Computed values

When the reaction 2 N (adatoms) → N2(g) (desorption of a group V dimer) at two adatoms in neighbouring hollows (bare N and bare N) on clean GaN(0001) with N adatoms (not counting the cost of moving one adatom there from the 2×2 pattern, 1.05 nm² cell) is calculated with HSE06-D3(BJ)//r2SCAN+rVV10 (remark: not checked against measurements), the energy change of reaction, final state = separated products is 0.13 eV. When the reaction O-H* + RuCp2 → O-Ru(C5H5)* + CpH (RuCp2 = bis(cyclopentadienyl)ruthenium) on amorphous WO3 with 4.1 OH per nm² (a model of tungsten's native oxide) (1.46 nm² cell) is calculated with optB88-vdW//r2SCAN+rVV10 (remark: not checked against measurements; one patch of a glass that a learned potential made), the ΔEr for forming the adsorbed products from the non-interacting reactants is -0.32 eV. We ran r2SCAN+rVV10//rev-vdW-DF2 on the dissociation of adsorbed CHOH into adsorbed HCO and H on Mo(110) (remark: not checked against measurements) and found that its reaction energy at infinite separation of the adsorbed species is -1.59 eV. We ran r2SCAN+rVV10 on the reaction O-Sn(NMe2)3* + O3 → O-Sn(NMe2)2(NMeCH2-OOOH)* (oxidant's insertion; following O-H* + Sn(NMe2)4 → O-Sn(NMe2)3* + HNMe2; the grafted Sn is bonded to one O of the surface) on α-cristobalite SiO2(101) with 4.9 single silanols per nm² (1.63 nm² cell) (remark: not checked against measurements) and found that its reaction energy with the separated reactants as the zero of energy, to the product is -2.50 eV and its reaction energy ΔE, separated reactants → product, at the most favorable site found is -2.76 eV. We ran rev-vdW-DF2 on the reaction Ir(CH2CHCH2)* + H* → Ir* + CH3CHCH2* on Ir(211) (remark: this method puts whole depositions too far uphill) and found that its reaction energy at infinite separation of the adsorbed species is 0.60 eV. When conversion of the ring species cyclo[C(C)CHCHCHCH]* to cyclo[C(C)CCHCHCH]* with release of H* onto Rh(111) is calculated with rev-vdW-DF2 (remark: not checked against measurements), the reaction energy at infinite separation of the adsorbed species is 0.60 eV. When the reaction pyrrole → NC4H4* + H* (by N-H scission) on amorphous HfO2 with 6.7 OH per nm² (1.19 nm² cell) is calculated with HSE06-D3(BJ)//r2SCAN+rVV10 (remark: not checked against measurements; one patch of a glass that a learned potential made), the reaction energy from the separated reactants to the adsorbed products, with the surface annealed is -0.70 eV. When the NH(a) → H(a) + N(a) dissociation step on the Co/Si-terminated CoSi2(110) facet is calculated with rev-vdW-DF2 (remark: not checked against measurements), the reaction energy at infinite separation of the adsorbed species is 0.90 eV.